DFT results

r2SCAN+rVV10 and r2SCAN gives GaCuGeTe4 [I-4] a maximum TSM electromechanical coupling k² of 0.8 %, a highest e31,f under substrate clamping of 0.20 C/m2 and a maximum energy harvesting figure of merit of 0.3 GPa.
r2SCAN+U and HSE06 gives CrGeMoO6 [P4_2nm] a maximum TSM electromechanical coupling k² of 0.5 %, a highest e31,f under substrate clamping of 0.49 C/m2 and a maximum energy harvesting figure of merit of 1.4 GPa.
DFT (r2SCAN) predicts that Ga2SiS [I-42d] has a maximum TSM electromechanical coupling k² of 2.7 %, a highest e31,f under substrate clamping of 0.42 C/m2 and a maximum energy harvesting figure of merit of 1.4 GPa.
DFT (r2SCAN) gives zinc blende GeSi [F-43m] a maximum TSM electromechanical coupling k² of 0.0 %, a highest e31,f under substrate clamping of 0.04 C/m2 and a maximum energy harvesting figure of merit of 0 GPa.